Calculated properties

Formula	Symmetry	Case	Method	Remark	Result	experiment
HoRh3B	Pm-3m	-	DFT-PBE	-	density ρ 10.94 g/cm^3; energy relative to the most stable decomposition products -52 meV atom⁻¹; N(EF) 0.79 per eV per atom	-
GdRh2SiB	I4mm, tetragonal	-	DFT-PBE	-	density ρ 8.94 g/cm^3; energy relative to the most stable decomposition products 59 meV atom⁻¹; atomisation energy per atom 6.04 eV/atom; N(EF) 0.36 per eV per atom	-
PdSe2I6	P-1	-	r2SCAN+rVV10	-	E_form -0.1 eV/atom	-
Fe3Cr8S16	P-4m2, tetragonal	-	DFT (r2SCAN)	-	net magnetic moment μ 0.7 μ_B/atom	-
ThSe2	Fm-3m, cubic	-	r2SCAN+rVV10	-	density ρ 7.68 g/cm^3; atomisation energy per atom 5.92 eV/atom	ThSe2 (PbCl2 type, Pnma): density = 8.5 g/cm³ (X-ray density, X-ray diffraction)
Sr2PO3F3	P-1, triclinic	-	DFT (r2SCAN)	-	density ρ 4.06 g/cm^3; energy relative to the most stable decomposition products 13 meV atom⁻¹; atomisation energy per atom 5.49 eV/atom	-
Y2MgS3F2	I4/mmm, tetragonal	-	DFT (r2SCAN)	-	V/N 17 Å3/atom	-
BaFe2O4	Cmc2_1, orthorhombic	-	r2SCAN linear response, Monte Carlo	-	Néel temperature from linear-response theory 914 K	Néel temperature = 880 K (orthorhombic)
HgIn2GeTe4	I-42m, tetragonal	-	r2SCAN+rVV10	-	V/N 30 Å3/atom	-
Hf6Co23	Fm-3m	-	DFT (r2SCAN)	-	largest atomic magnetic moment 2.15 μ_B; saturation magnetization 1.05 T; absolute DOS spin polarization at EF 29 %; energy of the lowest non-ferromagnetic order relative to the ferromagnetic state 53 meV per magnetic atom	saturation moment per atom = 0.523 μB (Th6Mn23 type)
KGaI4	P2_1/c, monoclinic	-	HSEsol	-	net magnetic moment μ 0.0 μ_B/atom	-
LaCo3B2	Cmcm, orthorhombic	-	DFT (r2SCAN)	-	density ρ 7.26 g/cm^3; energy relative to the most stable decomposition products 81 meV atom⁻¹; atomisation energy per atom 5.37 eV/atom; N(EF) 0.49 per eV per atom	-
MgSc2S4 thiospinel	-	-	DFT (r2SCAN)	-	bulk modulus B 76 GPa	-
KSn2I5	Ima2, orthorhombic	-	r2SCAN+rVV10	-	density ρ 4.99 g/cm^3; atomisation energy per atom 2.71 eV/atom	-
CeNi5Si3	Cmcm, orthorhombic	-	DFT (r2SCAN)	-	density ρ 6.96 g/cm^3; atomisation energy per atom 5.27 eV/atom; N(EF) 0.48 per eV per atom	-
Bi2RhTe3Cl3	P31m, trigonal	-	r2SCAN+rVV10	-	net magnetic moment μ 0.0 μ_B/atom	-
Nb2GaB2	P4/mbm, tetragonal	-	DFT (r2SCAN)	-	net magnetic moment μ 0.0 μ_B/atom	-
Zr2BeC2	P63/mmc	-	DFT (r2SCAN)	-	net magnetic moment μ 0.0 μ_B/atom	-
Na2AuSb	Cmcm, orthorhombic	-	DFT (r2SCAN)	-	E_form -0.5 eV/atom	-
RaHfF6	Fm-3m, cubic	-	PBE0	-	calculated bandgap 9.6 eV	-
Li2LuTl	Fm-3m, cubic	-	DFT (r2SCAN)	-	density ρ 8.64 g/cm^3; energy relative to the most stable decomposition products 30 meV atom⁻¹; atomisation energy per atom 2.63 eV/atom; N(EF) 0.19 per eV per atom	-
BiAsS3	R3c, rhombohedral	-	HSE06+D3	-	V/N 24 Å3/atom	-
BeCO3	P3_121, trigonal	gap: HSE06, wavelength: 589, thickness: 500	r2SCAN with independent particles and HSE06's gap, where absorption reaches 1 per μm	by direct transitions alone, 0.22 eV above the indirect gap	photon energy at which the absorption coefficient reaches 1 μm⁻¹ 8.27 eV	-
La3Nb3Mo7S23	C2/m, monoclinic	-	r2SCAN+rVV10	-	net magnetic moment μ 0.0 μ_B/atom	-